First-principles data

| Crystal | Space group | Case | observed | Theory | Remark | ΔEf [eV/atom] |
|---|---|---|---|---|---|---|
| CuNb2Se6 | C2/m | sheet, 1 layer | - | r²SCAN+D3(BJ)-ATM | - | -0.6 |
| Bi3SrBa3LiO12 | R-3m, No. 166 | - | - | optB88-vdW | doubtful: it includes the strain energy of another functional's geometry | -2.0 |
| Zr5FeZn4 | P4/mmm | - | - | HSE06 | doubtful: it includes the strain energy of another functional's geometry | -0.2 |
| ordered Cd0.2Hg0.8Se0.2S0.2Te0.6 | Pm, No. 6 | - | - | PBEsol | - | -0.2 |
| Ti4Ru3 | R-3 | - | - | HSE06 | doubtful: it includes the strain energy of another functional's geometry | -0.8 |
| LaTiPt2Zn | I-4m2 | - | - | PBEsol | - | -0.8 |
| AuMn3Ta2 | P6_3/mmc, No. 194 | - | - | MACE-MPA-0 (machine-learned potential) | - | -0.1 |
| CuNi2Hf | I4/mmm, No. 139 | - | - | PBEsol | - | -0.4 |
| CoTiSi | P2_1/m, No. 11 | - | - | PBEsol | - | -0.9 |
| MgTeMoO6 | P2_12_12, No. 18 | - | - | rev-vdW-DF2 | - | -2.1 |
| rhombohedral LaAlO3 | R-3c | - | formation enthalpy -1801.6 kJ/mol (perovskite, 298 K) | PBEsol | - | -3.5 |
| V3S4 | P63/m | - | - | revTPSS | doubtful: it includes the strain energy of another functional's geometry | -1.1 |
| In3Se4 | R-3m, No. 166 | - | - | rVV10 | - | -0.5 |
| Ti2IrGe2 | P4/mnc | - | - | PET-OMat-S (machine-learned potential) | - | -0.6 |
| ordered Ta3WSe0.5S0.5Te7 | Pm, No. 6 | - | - | LDA | doubtful: it includes the strain energy of another functional's geometry | -0.3 |
| AgGaS2O8 | C2/m | - | - | SevenNet-l3i5 (machine-learned potential) | - | -1.3 |
| YCaS2 | P6_3/mmc, No. 194 | - | - | SG4 | doubtful: it includes the strain energy of another functional's geometry | -2.0 |
| Ta2VW3 | P4/mmm | - | - | PET-OMat-S (machine-learned potential) | - | -0.1 |
| AlIrO4 | P2_1/c, No. 14 | - | - | PBEsol | - | -1.8 |
| WReTe4 | P-1 | - | - | rev-vdW-DF2 | - | 0.0 |
| NbIrCo | P63/mmc | - | - | PBEsol | - | -0.4 |
| PdCrO4 | Cmmm | - | - | r²SCAN+rVV10 | doubtful: it includes the strain energy of another functional's geometry | -1.4 |
| Pt2HfSe3Te3 | Cm, No. 8 | - | - | optB88-vdW | doubtful: it includes the strain energy of another functional's geometry | -0.6 |
| Y3RhNi | P21/m | - | - | HSE06 | doubtful: it includes the strain energy of another functional's geometry | -0.6 |
| ordered TiSnS0.5Se3.5 | Cm, No. 8 | freestanding sheet, 1 monolayer | - | LDA | doubtful: it includes the strain energy of another functional's geometry | -0.7 |
| Sn5Ge2Si5 | Pm, No. 6 | - | - | r2SCAN | - | 0.2 |
| zinc metavanadate | Amm2, No. 38 | - | - | PBEsol | - | -2.1 |
| Ru2CaAs2 | I4/mmm, No. 139 | - | - | r2SCAN | - | -0.7 |
| Ge2Mg2Se2STe | Cm | - | - | r2SCAN | - | -0.7 |
| WRh3Al2 | P4/mmm | - | - | r2SCAN | - | -0.8 |
| Cs3K3As2 | R-3m | - | - | SCAN | doubtful: it includes the strain energy of another functional's geometry | -0.2 |
| Ti2MoP2 | P4/mbm | - | - | MS2 | doubtful: it includes the strain energy of another functional's geometry | -0.9 |